DFT results

Crystal	Symmetry	Theory	Result
CsF6KMo	P-31c, #163	r2SCAN+U	electron effective mass for density of states calculations 11 m0; CB effective density of states at 300 K 8.7e+20 cm^-3; ΔE to next CB (same spin) 0.00 eV; separation between the spin-up and spin-down conduction band minima 1.08 eV; density of states effective mass of holes 23 m0; N_v at 300 K 2.8e+21 cm^-3
CuS4TlTm2	Cmcm, #63	DFT-r2SCAN	electron effective mass for density of states calculations 1.0 m0; CB effective density of states at 300 K 2.5e+19 cm^-3; E_CB2 − E_CB1 0.00 eV; hole effective mass 0.86 m0; density of states effective mass of holes 0.98 m0; N_v at 300 K 2.4e+19 cm^-3
BaCuF6Li	P312, #149	DFT-r2SCAN	electron effective mass for density of states calculations 26 m0; CB effective density of states at 300 K 3.3e+21 cm^-3; ΔE to next CB (same spin) 0.00 eV; hole effective mass 12 m0; density of states effective mass of holes 12 m0; N_v at 300 K 1.1e+21 cm^-3
FeTiSbO6	P42nm	r2SCAN+U	electron effective mass for density of states calculations 4.0 m0; CB effective density of states at 300 K 2e+20 cm^-3; ΔE to next CB (same spin) 0.22 eV; hole effective mass 1.7 m0; density of states effective mass of holes 1.7 m0; N_v at 300 K 5.5e+19 cm^-3